Calculated properties

DFT-r2SCAN gives SmZn2 (Fd-3m) an E_f of -0.38 eV atom⁻¹. DFT-r2SCAN gives RhIrIn2 (P4/mmm) an E_f of -0.34 eV atom⁻¹. DFT-PBE gives tetragonal TmAu₃ (I4/mmm, no. 139) an E_f of -0.70 eV atom⁻¹. DFT-r2SCAN gives Pa2Ru2Sn (P4/mbm) an E_f of -0.61 eV atom⁻¹. DFT-r2SCAN gives hexagonal OsIrB₂ (P6̄m2, no. 187) an E_f of -0.22 eV atom⁻¹. DFT-r2SCAN gives orthorhombic NdMn₆Sn₆ (Immm, no. 71) an E_f of -0.20 eV atom⁻¹. DFT-PBE gives orthorhombic NaFeO₃ (Pnma, no. 62) an E_f of -1.17 eV atom⁻¹. r2SCANh gives Ra2CdWO6 (I-42m) an E_f of -2.28 eV atom⁻¹. DFT-r2SCAN gives tetragonal NbFe₄As₂ (P4₂/mnm, no. 136) an E_f of -0.10 eV atom⁻¹. r2SCAN+rVV10 gives tetragonal BaAuZnSb₂ (I4̄m2, no. 119) an E_f of -0.55 eV atom⁻¹. DFT-PBE gives hexagonal Cs₃Sb (P6₃/mmc, no. 194) an E_f of -0.37 eV atom⁻¹. r2SCAN+rVV10 predicts that orthorhombic CsBaPS₄ (Pnma, no. 62) has an E_f of -1.45 eV atom⁻¹.